Computed values

Na2HgO2 [I4/mmm], C on O's site | r²SCAN with HSE06 band edges | unpaired electrons (charge +2): 0.00 | unpaired electrons (charge +1): 1 | unpaired electrons (charge 0): 0.00
monoclinic NaSbS2, Sn-on-Sb substitution (Sn_Sb) | r²SCAN with HSE06 band edges (remark: further charges may be stable) | unpaired electrons (charge 0): 1 | unpaired electrons (charge -1): 0.00
Ca3Ag8 [Im-3m], neutral Ag vacancy, site 24h at 0 0.34 0.34, Ag-rich | r2SCAN | defect formation energy: 0.77 eV
stannite CuZn2InSe4, F-on-Se substitution (F_Se), growth conditions most conducive to defect formation | r²SCAN with HSE06 band edges | formation energy with Fermi level in mid gap: 1.34 eV